DFT results

A loss peak (mostly the O-H stretch of weakly hydrogen-bonded OH bonded to Si; the lower in wavenumber of 2 such) in the infrared difference spectrum (after less before, reacting groups only, field normal to the surface, 20 cm-1 line width) of the step O-HfI3* + H2S → O-HfI2(SH)* + HI (earlier: HfI4 binds at O-H and loses I as HI) on SiO2(101) (α-cristobalite, 4.9 single silanols/nm²) (1.6 nm² cell) was studied in r2SCAN+rVV10 (remark: such values missed their lab check in r2SCAN+rVV10; the product may have lower forms), where its wave number (harmonic) equals 3617 cm⁻¹.